{"formula": "low-density a-InGaZnO₄ model with ρ = 5.53 g·cm⁻³", "case": "Zn atom (bonded to 4 O; to 5 O without the defect; 2.86 Å from the defect) at interstitial H (charge -1; as H on metal; nearest metals Zn at 1.7 Å, In at 1.9 Å, Zn at 2.9 Å, In at 2.9 Å and In at 3.4 Å)", "xc": "HSE06 on r2SCAN geometries", "remark": "such values missed their lab check; a learned potential made the glass; usually not the lowest form at this charge", "⁶⁷Zn quadrupole coupling C_Q (eQV_zz/h) [MHz]": -17.2}